Simulation summary

- ThNi (Pnma), (100) slab, thickness t = 20.8 Å: GGA-PBEsol average DOS within approximately ±0.2 eV of the Fermi level 0.967 states/eV per atom